We ran r2SCAN on HSE06 geometries on Sn on Hf's site next to interstitial O in monoclinic HfO2 in P21/c (charge +1, spin 1/2, about C1 symmetry, nucleus: O with 3 Hf at 2.07 to 2.13 Å and 1 O at 2.18 Å, 2.18 Å from the atom with the most spin) and found that its ¹⁷O quadrupolar coupling constant CQ is -2.40 MHz and its Voronoi spin population of the atom is 0.218 electrons. We ran r2SCAN on HSE06 geometries on Ti on Zr's site next to a vacancy of O in monoclinic ZrO2 in P21/c (charge +1, spin 1/2, on the O site with 3 Zr at a mean 2.09 Å, about C1 symmetry, nucleus: O with 1 Ti at 1.95 Å and 2 Zr at 2.11 to 2.17 Å, 1.95 Å from the atom with the most spin) (remark: the sign means little, as η is near 1) and found that its ¹⁷O quadrupolar coupling constant CQ is -1.27 MHz. When titanium substituting for hafnium in HfSiO4 (hafnium silicate) in I4_1/amd (charge -1, spin 1/2, about D2d symmetry, nucleus: O with 1 Si at 1.61 Å, 1 Hf at 2.08 Å and 1 Ti at 2.27 Å, 2.27 Å from the atom with the most spin, mean of 4 alike) is calculated with r2SCAN on HSE06 geometries, the ¹⁷O quadrupolar coupling constant CQ is -2.69 MHz and the Voronoi spin population of the atom is -0.003 electrons. We ran r2SCAN on HSE06 geometries on silicon substituting for gallium neighboring calcium substituting for gallium in β-gallium(III) oxide (charge +1, spin 1/2, on the Ga site with 4 O at a mean 1.84 Å and the Ga site with 6 O at a mean 2.00 Å, about C1 symmetry, nucleus: O with 3 Ga at 1.86 to 1.97 Å, 2.71 Å from the atom with the most spin) and found that its ¹⁷O quadrupolar coupling constant CQ is 6.35 MHz and its Voronoi spin population of the atom is 0.069 electrons. We ran r2SCAN on HSE06 geometries on an yttrium-site vacancy neighboring hafnium substituting for yttrium in cubic yttria (charge -1, spin 1/2, on the Y site with 6 O at a mean 2.28 Å and the Y site with 6 O at a mean 2.28 Å, about C1 symmetry, nucleus: O with 3 Y at 2.28 to 2.40 Å, with the most spin) (remark: this charge is never the stable one) and found that its ¹⁷O quadrupolar coupling constant CQ is -14.2 MHz and its Voronoi spin population of the atom is 0.788 electrons. We ran PBEsol on HSE06 geometries on hydrogen at an interstitial site neighboring gallium substituting for titanium in rutile titanium dioxide in P4_2/mnm (charge -1, spin 1/2, about C1 symmetry, nucleus: O with 3 Ti at 1.86 to 2.04 Å, 2.04 Å from the atom with the most spin) (remark: the sign means little, as η is near 1) and found that its ¹⁷O quadrupolar coupling constant CQ is 1.04 MHz. When Pd on Sn's site in rutile SnO2 in P42/mnm (charge +1, spin 1/2, about C2v symmetry, nucleus: O with 1 Pd at 1.95 Å and 2 Sn at 2.10 Å, 3.9 Å from the atom with the most spin) is calculated with DD-PBE0 on HSE06 geometries (remark: the sign means little, as η is near 1), the ¹⁷O quadrupolar coupling constant CQ is 8.10 MHz. We ran r2SCAN on HSE06 geometries on hafnium substituting for aluminum neighboring chlorine substituting for oxygen in sapphire (aluminum oxide) (charge +1, spin 1/2, about C1 symmetry, nucleus: O with 3 Al at 1.83 to 1.95 Å and 1 Hf at 2.08 Å, 2.08 Å from the atom with the most spin) and found that its ¹⁷O quadrupolar coupling constant CQ is -2.46 MHz and its Voronoi spin population of the atom is 0.065 electrons. When manganese substituting for magnesium in MgO (magnesium oxide) in Fm-3m (charge 0, spin 5/2, about Oh symmetry, nucleus: O with 5 Mg at 2.06 to 2.11 Å and 1 Mn at 2.16 Å, 2.16 Å from the atom with the most spin, mean of 6 alike) is calculated with r2SCAN on HSE06 geometries, the ¹⁷O quadrupolar coupling constant CQ is -0.33 MHz and the Voronoi spin population of the atom is 0.069 electrons. We ran HSE06 hybrid DFT on Y on Zr's site in HfZrO4 in Pc (polar orthorhombic phase, Hf and Zr in alternate (001) planes, charge +1, spin 1, about C1 symmetry, nucleus: O with 2 Zr at 2.07 to 2.15 Å and 1 Hf at 2.16 Å, 2.58 Å from the atom with the most spin) (remark: a lower, rearranged state exists; the sign means little, as η is near 1) and found that its ¹⁷O quadrupolar coupling constant CQ is 1.04 MHz and its EFG asymmetry parameter η is 0.99. When Cr on Zn's site in wurtzite ZnO in P63mc (charge +1, spin 3/2, about Cs symmetry, nucleus: O with 1 Cr at 1.88 Å and 3 Zn at 2.03 to 2.05 Å, 1.88 Å from the atom with the most spin) is calculated with r2SCAN on HSE06 geometries, the ¹⁷O quadrupolar coupling constant CQ is -1.46 MHz and the Voronoi spin population of the atom is 0.041 electrons. When osmium substituting for titanium in tetragonal STO in I4/mcm (charge +2, spin 1, about C1 symmetry, nucleus: O with 1 Os at 1.88 Å, 1 Ti at 2.12 Å and 2 Sr at 2.71 to 2.79 Å, 1.88 Å from the atom with the most spin, mean of 2 alike) is calculated with HSE06 hybrid DFT (remark: some of the distortion may be the host's own; the sign means little, as η is near 1), the ¹⁷O quadrupolar coupling constant CQ is -2.99 MHz and the EFG asymmetry parameter η is 0.97. When an oxygen interstitial neighboring sulfur substituting for oxygen in α-quartz silica (charge +1, spin 1/2, about C1 symmetry, nucleus: O with 2 Si at 1.59 to 1.63 Å, 2.93 Å from the atom with the most spin) is calculated with r2SCAN on HSE06 geometries, the ¹⁷O quadrupolar coupling constant CQ is -4.72 MHz and the Voronoi spin population of the atom is 0.017 electrons.